Simulation summary

We ran LC-ωPBE-D3(BJ)/SMD//B3LYP-D4 on In-Sb bond breaking by acid hydrolysis (H3O⁺, aqueous) in the InCl2(H2O)-SbH2 cluster model of InSb (3 further explicit waters, etchant at 1 mol/L, hydrolysis) (remark: this method missed its lab check; the change with temperature is unreliable; the metal has fewer neighbors than in many solids, so may react far more easily than its film; the metal may hold too few waters; ωB97M-V's barriers on metals are below measured ones) and found that its common logarithm of the transition-state theory (TST) rate per bond per second in 1 molar etchant at 80 °C is -1.7 and its common logarithm of the transition-state theory (TST) rate per bond per second in 1 molar etchant at 160 °C is -0.8.
When Al on La's site next to a vacancy of O in hexagonal La2O3 (space group P-3m1) (charge +2, on the O site with 6 La at 2.73 Å and the O site with 4 La at 2.37 to 2.45 Å, atom: O with 1 Al at 1.81 Å and 3 La at 2.38 to 2.43 Å, 1.8 Å from the defect) is calculated with r2SCAN, the ground-state Bader charge of O is -1.50 e and the shift in the QTAIM atomic charge of O from its value in the defect-free crystal is -0.14 e.
When zinc blende Al0.75Sc0.25N with Ca on 2.08% of the cation sites and O on 2.08% of the anion sites (stress-free, one quasi-random Al35Sc12CaN47O cell) is calculated with r2SCAN+rVV10 (remark: not checked against measurements), the ΔE vs. wurtzite (B4) is 109.1 meV per formula unit.
When 3C-SiC:Mg (F-43m, 1.56% of C sites, [Mg] = 7.6×10²⁰ cm⁻³) (periodic array of neutral dopants, at the undoped r2SCAN lattice, site symmetry 3m, no spin-orbit coupling) is calculated with HSE06 on r2SCAN geometries (remark: not checked against measurements; another form is close in energy, and other methods may prefer it), the host-core-aligned shift of the valence band maximum (VBM) with doping is -0.071 eV, the retained spectral weight at the valence band maximum (VBM) is 87 %, the Mg contribution to the valence band maximum is 0.1 %, the doping-induced conduction band edge shift (aligned at the host cores) is 0.006 eV, the unfolded spectral weight of the conduction band minimum is 93 % and the percentage contribution of magnesium to the conduction band minimum (CBM) is 1.6 %.
When the reaction SiH2I2* → SiH2I* + I* on Si-terminated PtSi(011) (axes b < a < c) precovered with 6.3 I per nm² (1.58 nm² cell) is calculated with rev-vdW-DF2 (remark: the barrier may be too high, as the path starts above the reactants' lowest state; the layer rearranges into a higher form than its reference, and a lower one may exist), the I-Si bond length in the transition state (breaking bond) is 2.59 Å, the imaginary frequency of the transition state (magnitude, rigid slab) is 29 1/cm, the q_ads(TS), net Bader charge is 0.04 e and the zero-point energy correction to the forward activation energy is -0.03 eV.
When polar o-HfO2 with 12.5% of the cations replaced by Sc and 3.12% of the O sites left vacant as compensation ((001) film at +2% biaxial strain, one quasi-random Hf28Sc4O62 cell, lowest unconstrained path found for polarization reversal in 32 formula units) is calculated with r2SCAN+rVV10, the V/N_cation at the transition state is 34.06 Å^3 and the calculated energy gap (at the transition state) is 4.21 eV.
When an O atom (bonded to 3 In; 3.13 Å from the defect) at an O vacancy holding one H (charge -1; as H on metal; the missing O was bonded to 3 In; nearest metals In at 1.9 Å, In at 2.0 Å, In at 3.4 Å, In at 3.5 Å and Zn at 3.5 Å) in amorphous oxide of In and Zn in the atomic ratio 5:1 is calculated with r2SCAN (remark: such values missed their lab check; a learned potential made the glass; it may ionize in a larger cell; metals trap two of the electrons, and in HSE06 such forms are almost never as stable as charge +1), the ¹⁷O quadrupolar coupling constant C_Q is 5.08 MHz and the quadrupolar asymmetry parameter η_Q is 0.54.
When rhodium replacing zirconium in monoclinic zirconia (space group No. 14) (charge -2, spin 1/2, about C1 symmetry, nucleus: O with 2 Zr at 1.98 to 2.00 Å and 1 Rh at 2.19 Å, 2.19 Å from the atom with the most spin) is calculated with DD-PBE0 on HSE06 geometries (remark: this charge is never the stable one), the ¹⁷O hyperfine coupling (A_xx + A_yy + A_zz)/3 is -57.8 MHz, the electron–nuclear dipolar coupling constant T for ¹⁷O (A∥ = A_iso + 2T) is -14.6 MHz, the eQV_zz/h at the ¹⁷O nucleus is -1.57 MHz and the atomic spin population (Voronoi partitioning) is 0.088 electrons.
We ran RPBE at r2SCAN's lattice on W on In's site next to interstitial O in bixbyite In2O3 (space group Ia-3) (charge +3, C1 symmetry) and found that its bond length r(O–O) in the defect center is 1.474 Å.
We ran r2SCAN on r2SCAN+rVV10 geometries on reacted F2 (split into 2 × F (on Al)) on bare Al(111) (coverage 0.91 per nm²) (remark: other products may be lower) and found that its adsorbate-modified work function is 4.93 eV.
We ran r2SCAN+rVV10 on an O atom (in BClHO; bonded to H and B; donating an H bond to O) of the adsorbed product of the step O-BCl2* + H2O → O-BCl(OH)* + HCl (earlier: BCl3 binds at O-H and loses Cl as HCl) on amorphous InGaZnO4 with 6.9 OH groups/nm² (coverage 0.86 per nm²) (remark: one small patch, and a learned potential made the glass; the surface is metastable, as it has a lower form; the product may have lower forms) and found that its bond distance R(O–H) is 0.99 Å, its bond distance R(O–B) is 1.36 Å, its d(H···O) of the donated H-bond is 1.76 Å and its height above the topmost non-hydrogen atom of the adsorbate-free surface is -0.5 Å.
When an O atom (bonded to 2 In and 2 Zn; 2.87 Å from the defect) at an O vacancy holding two H (charge 0; as two H on metals; the missing O was bonded to 2 Ga and 1 Zn; nearest metals Zn at 1.7 Å, Ga at 1.9 Å, Ga at 2.1 Å, Ga at 3.1 Å and Zn at 3.3 Å) in a-InGaZnO (In:Ga:Zn = 1:2:1) is calculated with LAK on r2SCAN geometries (remark: such values missed their lab check; a learned potential made the glass), the ¹⁷O quadrupolar coupling constant C_Q is 3.86 MHz.